formula; space group; functional; remark; result
HoRh; Pm-3m; PBE; 4f moments left out; site-resolved spin magnetic moment of Rh 0.00 Bohr magnetons
B2 YRh; -; MS2; -; site-resolved spin magnetic moment of Rh 0.00 Bohr magnetons
pyrite-type RhSe2; Pa-3; PBE+D3; -; site-resolved spin magnetic moment of Rh 0.00 Bohr magnetons
Rh2Si; No. 62; vdW-DF2; -; site-resolved spin magnetic moment of Rh 0.00 Bohr magnetons
Rh2FeSn; I4/mmm; HSEsol; -; "site-resolved spin magnetic moment of Rh 0.43 Bohr magnetons; site-resolved spin magnetic moment of Fe 3.59 Bohr magnetons"
CsCl-type HfRh; -; r2SCAN0; -; site-resolved spin magnetic moment of Rh 0.91 Bohr magnetons